Calculated properties

C40 TiSi₂(11-20) surface (P6₂22), 3.9 Å film | DFT-r2SCAN | mean nearest-neighbour (NN) spacing: 2.493 angstrom | slab thickness d between the centres of the outermost atoms: 2.439 angstrom | minimum interatomic distance: 2.416 angstrom
PtCu3 (Pm-3m), neutral Cu vacancy, 32-atom cell, Cu-rich | MACE-MPA-0 (machine-learned potential) | energy of formation: 1.21 eV
AuCu₈, (101)-cut slab, about 10 Å thick ({311} on the underlying cubic axes), with Pd for the outermost Cu | DFT-r2SCAN | WF: 4.64 eV
Ta2Mo2S7Te (P3m1), neutral Mo vacancy (site 2 of 2), 36-atom cell, from the pure elements | SG4 (remark: doubtful: it includes the strain energy of another functional's geometry) | energy of formation: 6.41 eV